Simulation summary

intermediate of the gas-phase protolysis Rh(hfac)(CO)2 + N2H4 → Rh(NH2NH)(CO)2 + Hhfac, singlet, whose only reacting bonds are the old H-N and the new Rh-N; Hhfac: hexafluoroacetylacetone (enol), hfac: hexafluoroacetylacetonate by ωB97M-V//ωB97X-D3(BJ) (remark: not checked against measurements) => enthalpy minus the summed enthalpies of the isolated reactants, all at 298 K 12.7 kJ/mol
product complex of the gas-phase ligand exchange Hf(N(CH3)2)4 + SiH2I2 → Hf(N(CH3)2)3I + SiH2IN(CH3)2, singlet by PBE0-D3(BJ)//ωB97X-D3(BJ) (remark: not checked against measurements) => enthalpy minus the summed enthalpies of the isolated reactants, all at 298 K -142.3 kJ/mol
product complex of the gas-phase protolysis Co(EtCp)2 + HI → Co(EtCp)I + EtCpH, doublet; EtCpH: 1-ethylcyclopentadiene by PW6B95-D3(BJ)//ωB97X-D3(BJ) (remark: not checked against measurements) => enthalpy minus the summed enthalpies of the isolated reactants, all at 298 K -46.3 kJ/mol
product complex for the gas-phase protonolysis reaction WBr4F + HF → WBr3F2 + HBr, doublet by PW6B95-D3(BJ)//ωB97X-D3(BJ) (remark: not checked against measurements; strong spin-orbit coupling is left out) => enthalpy minus the summed enthalpies of the isolated reactants, all at 298 K -44.1 kJ/mol
intermediate in the gas-phase formation of RuH3(SiHCl2)(PF3)3 from RuH2(PF3)3 and SiH2Cl2 via oxidative addition, singlet, with both the old and the new bonds by PW6B95-D3(BJ)//ωB97X-D3(BJ) (remark: not checked against measurements) => enthalpy minus the summed enthalpies of the isolated reactants, all at 298 K -127.7 kJ/mol
reactant complex of the gas-phase ligand exchange Ru(EtCp)(dmpd) + AlCl3 → Ru(dmpd)Cl + Al(EtCp)Cl2, singlet; dmpd: 2,4-dimethylpentadienyl by r2SCAN-D4//ωB97X-D3(BJ) (remark: not checked against measurements) => enthalpy minus the summed enthalpies of the isolated reactants, all at 298 K -121.5 kJ/mol
pre-reaction complex of the gas-phase ligand exchange InH(CH3)2 + AlH3 → InH2(CH3) + AlH2(CH3), singlet by r2SCAN-D4//ωB97X-D3(BJ) (remark: not checked against measurements) => enthalpy minus the summed enthalpies of the isolated reactants, all at 298 K -132.4 kJ/mol
product complex of the gas-phase silylation Sc(Me-amd)Cp2 + SiH4 → Sc(SiH3)Cp2 + HMe-amd, singlet; HMe-amd: N,N'-dimethylacetamidine, Me-amd: N,N'-dimethylacetamidinate by PBE0-D3(BJ)//ωB97X-D3(BJ) (remark: not checked against measurements) => enthalpy minus the summed enthalpies of the isolated reactants, all at 298 K 42.1 kJ/mol
product complex of the gas-phase silylation Ni(Me-amd)2 + Si2H6 → Ni(Me-amd)(SiH3) + SiH3N(C(CH3)(NCH3))(CH3), singlet; Me-amd: N,N'-dimethylacetamidinate by PBE0-D3(BJ)//ωB97X-D3(BJ) (remark: not checked against measurements) => enthalpy minus the summed enthalpies of the isolated reactants, all at 298 K -74.4 kJ/mol
the reactant complex of the gas-phase abstraction In(CH3)3 + O → In(CH2)(CH3)2 + OH, triplet by ωB97M-V//ωB97X-D3(BJ) (remark: not checked against measurements) => enthalpy minus the summed enthalpies of the isolated reactants, all at 298 K -97.0 kJ/mol
pre-reaction complex of the gas-phase ligand exchange RhCl3 + SiH2Cl2 → RhHCl2 + SiHCl3, singlet by PW6B95-D3(BJ)//ωB97X-D3(BJ) (remark: not checked against measurements; a ground state's spin is unsure) => enthalpy minus the summed enthalpies of the isolated reactants, all at 298 K -68.0 kJ/mol
the reactant complex of the gas-phase abstraction RhH(CO)4 + Br → Rh(CO)4 + HBr, doublet by PW6B95-D3(BJ)//ωB97X-D3(BJ) (remark: not checked against measurements) => enthalpy minus the summed enthalpies of the isolated reactants, all at 298 K -78.9 kJ/mol
product complex of the gas-phase protolysis TaCp(CO)4 + PH3 → Ta(PH2)(CO)4 + CpH, singlet by PBE0-D3(BJ)//ωB97X-D3(BJ) (remark: not checked against measurements) => enthalpy minus the summed enthalpies of the isolated reactants, all at 298 K 80.9 kJ/mol
reactant complex (RC) for the abstraction Pt(CH3)2(CO)2(g) + NH2(g) → Pt(CH2)(CH3)(CO)2(g) + NH3(g), doublet by PW6B95-D3(BJ)//ωB97X-D3(BJ) (remark: not checked against measurements) => enthalpy minus the summed enthalpies of the isolated reactants, all at 298 K 0.2 kJ/mol
the reactant complex of the gas-phase ligand exchange Ta((CH3)3CN)(N(CH3)2)3 + Al(CH3)3 → Ta((CH3)3CN)(N(CH3)2)2(CH3) + Al(N(CH3)2)(CH3)2, singlet by ωB97M-V//ωB97X-D3(BJ) (remark: not checked against measurements) => enthalpy minus the summed enthalpies of the isolated reactants, all at 298 K -98.9 kJ/mol
product complex of the gas-phase abstraction Al(CH3CH(CH3)O)(CH3)2 + NH2 → Al(CH3CH(CH3)O)(CH2)(CH3) + NH3, doublet by r2SCAN-D4//ωB97X-D3(BJ) (remark: not checked against measurements) => enthalpy minus the summed enthalpies of the isolated reactants, all at 298 K -132.2 kJ/mol
the reactant complex of the gas-phase abstraction MoO2F2 + SiCl3 → MoO2F + SiCl3F, doublet by PBE0-D3(BJ)//ωB97X-D3(BJ) (remark: not checked against measurements) => enthalpy minus the summed enthalpies of the isolated reactants, all at 298 K -13.3 kJ/mol
reactant complex of the gas-phase oxidative addition Ir(MeCp) + Cl2 → Ir(MeCp)Cl2, triplet by r2SCAN-D4//ωB97X-D3(BJ) (remark: not checked against measurements; strong spin-orbit coupling is left out) => enthalpy minus the summed enthalpies of the isolated reactants, all at 298 K -22.7 kJ/mol
intermediate of the gas-phase ligand exchange Cu(P(CH3)3)Cp + AlCl3 → Cu(P(CH3)3)Cl + AlCpCl2, singlet, with both the old and the new bonds by PW6B95-D3(BJ)//ωB97X-D3(BJ) (remark: not checked against measurements) => enthalpy minus the summed enthalpies of the isolated reactants, all at 298 K -141.6 kJ/mol
reactant complex of the gas-phase abstraction Cu(P(CH3)3)(acac) + OH → Cu(CH3C(O)CHC(CH2)O)(P(CH3)3) + H2O, doublet; acac: acetylacetonate by PW6B95-D3(BJ)//ωB97X-D3(BJ) (remark: not checked against measurements) => enthalpy minus the summed enthalpies of the isolated reactants, all at 298 K -196.0 kJ/mol
product complex of the gas-phase ligand exchange Ir(acac)3 + AlH3 → IrH(acac)2 + AlH2(acac), singlet; acac: acetylacetonate by PW6B95-D3(BJ)//ωB97X-D3(BJ) (remark: not checked against measurements) => enthalpy minus the summed enthalpies of the isolated reactants, all at 298 K -285.5 kJ/mol
the reactant complex of the gas-phase protolysis Ga(CH3)2(OH) + H2O → Ga(CH3)(OH)2 + CH4, singlet by ωB97M-V//ωB97X-D3(BJ) (remark: not checked against measurements) => enthalpy minus the summed enthalpies of the isolated reactants, all at 298 K -52.0 kJ/mol
entrance-channel complex of the gas-phase ScCl2I + HI → ScClI2 + HCl protolysis, singlet by PW6B95-D3(BJ)//ωB97X-D3(BJ) (remark: not checked against measurements) => enthalpy minus the summed enthalpies of the isolated reactants, all at 298 K -58.0 kJ/mol
entrance-channel complex of the gas-phase YCl3 + CH3OH → Y(CH3O)Cl2 + HCl protolysis, singlet by r2SCAN-D4//ωB97X-D3(BJ) (remark: not checked against measurements) => enthalpy minus the summed enthalpies of the isolated reactants, all at 298 K -128.2 kJ/mol